Calculated properties

## ZrO2:La (Pca2₁, 12.5% cation-site substitution, 3.12% of O sites vacant for charge balance), (001) film, equibiaxial strain 0%, one SQS realization, cell contents Zr28La4O62
r2SCAN+rVV10 results
remark: the polar phase is strongly distorted
mean Bader charge on La atoms: 2.15 e
mean Bader charge on Zr atoms: 2.68 e
mean Bader charge on O atoms: -1.35 e

## pristine Ru(0001) surface, reaction Hf(NMe2)4 → Hf(NMe2)3* + NMe2* (dissociative adsorption), cell cross-section 1.01 nm² parallel to the surface
transition-state theory on r2SCAN+rVV10 results
remark: this method missed its lab check on barriers; crowded by its periodic images
log10 k_ads→TS (k in s⁻¹) at 100 °C: 3.8
log10 k_ads→TS (k in s⁻¹) at 200 °C: 5.7
log10 k_ads→TS (k in s⁻¹) at 300 °C: 7.0
log10 k_ads→TS (k in s⁻¹) at 400 °C: 7.9

## first transition state in the aqueous cleavage of the Si-Br bond of Si(SiH3)3-Br (a cluster model of silicon after a halogen's etch) by NH3, 3 further explicit waters, etchant at 1 mol/L, associative path; at this point: Si-N forms
B3LYP-D4/C-PCM results
internuclear distance of the scissile Si–Br bond to the leaving group: 2.353 Å
magnitude of the imaginary frequency ν‡: 74 cm^-1
length of the forming Si–N bond: 3.139 Å
attack angle relative to the bond to the leaving group: 174 °

## TS1 of aqueous Si-N scission by OH⁻ (silicon nitride modeled as the cluster Si(NH2)(OH)2-N(SiH3)2), 3 further explicit waters, etchant at 1 mol/L, associative path; at this point: Si-O forms and H transfer
B3LYP-D4/C-PCM results
internuclear distance of the scissile Si–N bond to the leaving group: 1.762 Å
magnitude of the imaginary frequency ν‡: 149 cm^-1
length of the forming Si–O bond: 2.466 Å
attack angle relative to the bond to the leaving group: 178 °

## wurtzite Al0.67Sc0.33N doped with 8.33% Lu on the cation sites, zero pressure, one Al28Sc16Lu4N48 SQS
DFT (PBEsol) results
remark: the same calculation in r2SCAN+rVV10 missed its lab check
square of the thickness-mode electromechanical coupling factor k_t: 27.3 %

## gas-phase dissociation InMeF(dmp)⁺ → InF(dmp) + CH3⁺, dmp: 3-dimethylaminopropyl
ωB97M-V//ωB97X-D3(BJ) results
remark: not checked against measurements
0 K dissociation energy: 4.82 eV

## an O vacancy holding one H in amorphous In-Zn oxide (In:Zn = 5:1), mean over 3 sites with 3 In + 1 Zn around the site
HSE06 hybrid DFT results
remark: a learned potential made the glass; not checked against measurements; in r2SCAN it would probably ionise first at some sites
min. single-hop energy barrier for hydroxyl formation from H bound to metal, charge state +1: 1.04 eV

## diamond cubic Si (Fd-3m), Er_Si, -1 charge state, Er displaced from the lattice site on relaxation, without phonon–carrier scattering
r2SCAN + T-matrix and Boltzmann transport results
remark: this method missed its lab check on dopants that give free carriers; rough, as an atom is too loosely held to be harmonic
phonon thermal conductivity at 300 K and a defect density of 1 × 10¹⁷ cm⁻³: 156 W/m·K
lattice thermal conductivity κ_L (300 K, 1e18 defects/cm³): 138 W/m·K
lattice thermal conductivity κ_l (300 K, 1e19 defects/cm³): 95.1 W/m·K
κ_latt(300 K) at a defect concentration of 1×10²⁰ cm⁻³: 34.3 W/m·K